Calculated properties

crystal & case & theory & result \\
\hline
diamond (C) & point defect Mo_C & HSE06 hybrid DFT & d_min(Mo–C), q = -1 1.85 angstrom; Mo dopant offset from the lattice site at q = -1 0.00 angstrom \\
4H-SiC & point defect Mo_i & r2SCAN meta-GGA & d_min(Mo–C), q = +4 1.85 angstrom; d_min(Mo–C), q = +1 2.19 angstrom; d_min(Mo–Si), q = 0 2.21 angstrom \\